Computed values

Formula, Space group, Theory, Lowest optical-branch frequency at the BZ center (negative for an imaginary mode) [cm^-1]
Y2Zn3Al, No. 8, PET-OMAD-S (machine-learned potential), 85.64
LiZrNO, No. 59, SevenNet-l3i5 (machine-learned potential), 85.90